{"compound": "oxygen interstitial impurity at the Σ3 (111)[1-10] symmetric tilt grain boundary of CsCl-type IrAl", "system": "most stable site, one solute atom per 0.62 nm²", "method": "DFT (r2SCAN)", "shortest O-Al distance from the solute [Å]": 1.85, "shortest O-Ir distance from the solute [Å]": 2.08, "Bader charge of the O solute [e]": -1.41, "Voronoi volume of the O solute [Å³]": 11.3}
{"compound": "interstitial O at the (112)[1-10] symmetric tilt grain boundary in θ-CuAl2", "system": "most stable site, one solute atom per 0.83 nm²", "method": "DFT (r2SCAN)", "shortest O-Al distance from the solute [Å]": 1.77, "Voronoi volume of the O solute [Å³]": 12.0}